DFT results

bare Ru(0001) slab, C atom (in C12H13Ru; bonded to 2 H and 2 C; one of 2 alike) of reacted (benzene)(1,3-cyclohexadiene)ruthenium (split into C12H13Ru (on Ru) and H (on Ru)), coverage 0.99 per nm²; PBEsol ΔSCF on r2SCAN+rVV10 geometries (remark: its lab check passed, but had no case like this; other products may be lower; the hole is probably overscreened in this small cell; a charge-transfer final state, so the main line may lie higher); Fermi-referenced C 1s XPS binding energy calibrated to a single measured peak 285.03 eV
the gas-phase dissociative electron attachment e⁻ + TeF → Te⁻ + F; PBE0-D3(BJ)//ωB97X-D3(BJ) (remark: not checked against measurements); Eth (thermochemical, 0 K) 1.52 eV
MgO (Fm-3m), Nb on Mg's site, in its lowest form at each charge; HSE06 hybrid DFT (remark: the supercell may bias an open shell's anisotropy; not checked against measurements); formation energy relative to the unstrained crystal at -1.5% hydrostatic volume strain, charge +2, Fermi energy at the valence band edge 128 meV; formation energy relative to the unstrained crystal at +1.5% hydrostatic volume strain, charge +2, Fermi energy at the valence band edge -122 meV; formation energy relative to the unstrained crystal at -2% biaxial strain in the (001) plane, most stable orientation, defect charge +2, Fermi energy at the valence band edge 323 meV; formation energy relative to the unstrained crystal at +2% biaxial strain in the (001) plane, most stable orientation, defect charge +2, Fermi energy at the valence band edge -202 meV; strain-induced shift in formation energy for the lowest-energy defect orientation, uniaxial stress along [110], -1% strain, q = +2, EF = E_VBM 115 meV; strain-induced shift in formation energy for the lowest-energy defect orientation, uniaxial stress along [110], +1% strain, q = +2, EF = E_VBM 27 meV
Ruddlesden–Popper (RP) compound Sr2ZrO4, (001) film at -2% biaxial strain, space group Pbca; r2SCAN+rVV10 (remark: not checked against measurements); fractional contribution of oxygen to the valence band edge 0.94; Zr-projected weight of the conduction band edge 0.82; Sr-projected weight of the conduction band edge 0.13; O-projected weight of the conduction band edge 0.05
gaseous SnMe2I2⁻, doublet, anion of: diiododimethyltin; ωB97X-D3(BJ); Hirshfeld atomic charge of Sn 0.24 e; Hirshfeld partial charge on each Me ligand -0.20 e; Hirshfeld net atomic charge on each iodine -0.42 e; Hirshfeld spin population on the Sn atom 0.49; Hirshfeld spin population of each methyl group bound to the central atom 0.07; Hirshfeld Nα − Nβ for each I atom 0.19
Mo(110) (clean surface), reaction [C6H5N]H* + Mo(NMe2)4 → [C6H5N]Mo(NMe2)3* + HNMe2 (Mo(NMe2)4 = tetrakis(dimethylamido)molybdenum) at a full inhibitor layer of aniline (bound by aniline → C6H6N* + ½ H2; 2.6 per nm²), less one molecule per cell,, 1.54 nm² cell, gas at 10 Pa; transition-state theory on r2SCAN+rVV10 (remark: not checked against measurements; an unconfirmed saddle; its electronic state is in doubt; with estimated vibrations); log10 of the net turnover frequency in s⁻¹ at 150 °C, neglecting competing reactions 3.9; log10 of the net turnover frequency in s⁻¹ at 250 °C, neglecting competing reactions 2.4; log10 of the net turnover frequency in s⁻¹ at 350 °C, neglecting competing reactions 1.2
diamond cubic silicon, substitutional Re impurity (Re_Si), charge -1, no free-carrier scattering, 1e20 defects/cm³; PBEsol (partly with r2SCAN force constants) + T-matrix and Boltzmann transport (remark: the same calculation in r2SCAN missed its lab check on dopants that give free carriers; from a small supercell, whose images affect the defect strongly); lattice thermal conductivity κL at 200 K 65.5 W/mK; lattice thermal conductivity κL at 400 K 39.9 W/mK; lattice thermal conductivity κL at 600 K 29.1 W/mK
atomic F adsorbed on 4H-SiC(0001), with one H on each top Si atom, coverage 1.02 per nm²; r2SCAN+rVV10 (remark: at best metastable, as a reacted form is lower in r2SCAN+rVV10; a bond of the surface opens); sum of the net atomic Bader charges over the adsorbate -0.88 e; ΔE_vac on adsorption 0.14 eV; adsorbate magnetic moment, Hirshfeld spin analysis, magnitude 0.02 μB
2H-tungsten disulphide, Co substituting for W (Co_W); r2SCAN+rVV10; unpaired-spin count for q = -2 5; Co site-projected magnetic moment inside the PAW augmentation sphere, defect charge -2 2.44 μB
the reaction Ta(NH3)F4* → Ta(NH3)F3* + F* on N-terminated ε-TaN(10-11); harmonic transition-state theory on r2SCAN+rVV10//rev-vdW-DF2 (remark: the same calculation in rev-vdW-DF2 missed its lab check on barriers; the barrier may be too low, as DFT didn't follow the whole path); base-10 logarithm of the forward reaction rate constant in s⁻¹ at 200 °C 9.5; base-10 logarithm of the forward reaction rate constant in s⁻¹ at 300 °C 10.1; base-10 logarithm of the forward reaction rate constant in s⁻¹ at 400 °C 10.5; log10 of the reverse rate coefficient in s⁻¹ per surface site at 300 °C, for unit coverages of the reacting species 5.8
the gas-phase dissociative ionization e⁻ + TaCl3Br2 → TaCl2Br2⁺ + Cl + 2 e⁻; ωB97M-V//ωB97X-D3(BJ) (remark: not checked against measurements); Eth (thermochemical, 0 K) 10.62 eV
SiClOC(CH3)(CHC(CH3)(O)) adsorbed on Si-terminated NiSi2(111); r2SCAN+rVV10//rev-vdW-DF2 (remark: the same calculation in rev-vdW-DF2 missed its lab check); formation energy w.r.t. CH4(g), H2O(g), SiH4(g), HCl(g) and H2(g) 2.82 eV
titanium monocarbide (TiC) (Fm-3m), solute Zn atoms, rich limits set by the pure elements or spontaneous vacancies, ignoring other compounds; optB86b-vdW on r2SCAN geometries (remark: not checked against measurements); equilibrium activation energy for diffusion by the interstitial mechanism, relative to its most stable site (Ti-rich limit) 6.05 eV; equilibrium activation energy for diffusion by the interstitial mechanism, relative to its most stable site (C-rich limit) 5.19 eV
gas-phase reaction InH2F → InHF + H; ωB97M(2)//PBE0-D3(BJ) (remark: not checked against measurements); BDE at 298 K 290.1 kJ/mol
ZnO (space group P63mc) with 2.08% Nb occupancy of the Zn sites (8.8×10²⁰ Nb atoms per cm³), periodic array of neutral dopants, at the undoped r2SCAN lattice, site symmetry m, no spin-orbit coupling; r2SCAN meta-GGA (remark: not checked against measurements; another form is close in energy, and other methods may prefer it); mean energy of the lowest majority-spin Nb d level in the conduction band (above the valence band edge) 1.99 eV; bottom of the lowest majority-spin Nb d level in the conduction band (above the valence band edge) 1.98 eV; top of the lowest majority-spin Nb d level in the conduction band (above the valence band edge) 2.00 eV; lowest majority-spin Nb d-level occupancy in the CB 100 %; share on Nb of the lowest majority-spin Nb d level in the conduction band 74 %
H2 on an initially clean (100) surface of Si0.5Ge0.5 with tilted (buckled) dimers in a p(2×2) arrangement, coverage 0.82 per nm², intact; ωB97M-V//r2SCAN+rVV10 (remark: the same calculation in r2SCAN+rVV10 missed its lab check; one random arrangement of the alloy); adsorption energy (negative if bound) -0.09 eV
W(110) (clean surface), reaction Mo(CO)6 → Mo(CO)5* + CO* at a full inhibitor layer of pyridine (bound by pyridine → C5H4N* + ½ H2; 4.7 per nm²), less one molecule per cell,, 1.48 nm² cell, gas at 10 Pa; transition-state theory on rev-vdW-DF2//r2SCAN+rVV10 (remark: not checked against measurements; from a constrained structure, not a true saddle; other bonds change too; the inhibitors move aside, over an unknown barrier; the top may be a constrained point on the way into the layer; with estimated vibrations); log10 of the net turnover frequency in s⁻¹ at 150 °C, neglecting competing reactions -1.8; log10 of the net turnover frequency in s⁻¹ at 250 °C, neglecting competing reactions -1.9; log10 of the net turnover frequency in s⁻¹ at 350 °C, neglecting competing reactions -2.0
α-cristobalite SiO2(101) with 4.9 single silanols per nm², band of the O-H stretch of OH bonded to Si (2 modes per cell) at the reacting site before the step Hf-O-H* + HfCl4 → Hf-O-HfCl3* + HCl (earlier: HfCl4 binds at O-H and loses Cl as HCl, then H2O replaces the grafted group's Cl with OH, releasing HCl (three times)), 1.6 nm² cell; r2SCAN+rVV10 (remark: not checked against measurements); per-cell infrared absorption intensity for light polarized normal to the surface 8.9 km/mol
amorphous indium gallium zinc oxide with an atomic ratio of In:Ga:Zn = 3:2:1, O atom (bonded to 2 In and 1 Zn; 2.77 Å from the defect) at an O vacancy holding one H (charge -1; as H on metal; the missing O was bonded to 3 In and 1 Ga; nearest metals Ga at 2.0 Å, In at 2.3 Å, In at 2.3 Å, In at 2.8 Å and Zn at 3.5 Å); LAK on r2SCAN geometries (remark: such values missed their lab check; a learned potential made the glass; it may ionize in a larger cell; metals trap two of the electrons, and in HSE06 such forms are almost never as stable as charge +1; includes a lasting rearrangement of the glass); ¹⁷O C_Q 4.91 MHz
IGZO (InGaZnO4) (P2/m), Si substituting for Ga next to a missing O atom (Si_Ga–v_O), with its cations ordered, on the O site with 1 Ga + 3 In neighbours at a mean 2.15 Å, net spin 0 μB at charge +3 and 1 μB at charge +2; r2SCAN meta-GGA (remark: one charge is never the lowest (negative U); the pair isn't bound at some charges; such barriers missed their lab check, and real ones can be far lower); Eb,p (classical, CC diagram, q = +2 before capture) 0.18 eV
clean NiSi(010) (Pnma setting, b the shortest axis), surface Si atom (bonded to 4 Ni and Si, and to Ni of the adsorbate; level with the adsorbate-free surface's top heavy atom) beside reacted Ni(CO)4 (split into C3NiO3 (on Ni and Si) and CO (on Ni)), coverage 0.89 per nm²; RPBE ΔSCF on r2SCAN+rVV10 geometries (remark: its lab check passed, but had no case like this; the thin slab distorts; the surface is metastable, as it has a lower form; other products may be lower); Fermi-referenced Si 2p3/2 XPS binding energy calibrated to a single measured peak 99.55 eV; Si 2p3/2 CLS relative to the substrate component -0.13 eV
OSG network (SiCOH) of composition Si30C10O55H30 with a third as many CH3 groups as silicon atoms, one CO2 molecule, at one cell's lowest site, centred 2.47 Å from the nearest atom of the undisturbed glass, closest contact C to H 2.62 Å, at rest; r2SCAN+rVV10 (remark: the glass is a bond-switching model); q_Bader(molecule) -0.02 e; max. bond length (molecule) 1.170 Å; largest single-atom displacement of the glass network 0.17 Å; strain energy E_strain of the host glass 0.02 eV
Mo/Al(110) (single adatom); transition-state theory on PBEsol with r2SCAN+rVV10's prefactor (remark: the same calculation in r2SCAN+rVV10 missed its lab check on barriers; the adatom is metastable, as it's lower once it enters or rearranges the surface; the prefactor is assumed, and may be tenfold off); adatom hop rate per path along the easy diffusion direction at 25 °C 1.2e+06 s⁻¹; adatom hop rate per path along the easy diffusion direction at 100 °C 2.5e+07 s⁻¹; adatom hop rate per path along the easy diffusion direction at 250 °C 8.2e+08 s⁻¹; adatom hop rate per path along the easy diffusion direction at 400 °C 5.7e+09 s⁻¹
neutral F-loss channel leading to rearranged CH3OCF2⁻ in gas-phase DEA to CF3OCH3, parent molecule: methyl trifluoromethyl ether; r2SCAN-D4//ωB97X-D3(BJ) (remark: not checked against measurements); Eth (thermochemical, 0 K) 1.50 eV